monoclinic Hf₂ZrGeO₈ (P2), at the lattice parameters of Hf₂TiGeO₈ by GGA-PBEsol -> electron effective mass 1.31 m_e
orthorhombic Ga₂AlP₃ (C222), biaxial ε∥ = +3%, (010) plane by PET-OMAD-S (machine-learned potential) -> total energy per atom referenced to zero strain 12.78 meV/atom, mean biaxial stress (tension positive) 3.295 GPa
orthorhombic NbWO₄ (Cmmm), biaxial ε∥ = -0.8%, (100) plane by DFT-LDA -> lattice constant a 6.960 Å, b-axis lattice constant 6.943 Å, lattice parameter c 2.731 Å, ρ 8.576 g/cm³, avg. NN distance rNN 1.970 Å, shortest W–neighbor distance in the first coordination shell 1.948 Å
24R-SiC, biaxial ε∥ = +1%, (0001) plane by DFT-LDA -> calculated minimum vertical band gap 2.840 eV [observed: unstrained SiC (cubic, F-43m): smallest direct gap = 6.0 eV (300 K)]